DFT results

Task: estimate the r2SCAN on HSE06 geometries result for Ta_Hf in monoclinic hafnium oxide (P21/c, no. 14) (Q = -1, S = 1, ~C1).
Answer: total hafnium spin population 0.25 electrons, total oxygen spin population 0.54 electrons and total tantalum spin population 1.21 electrons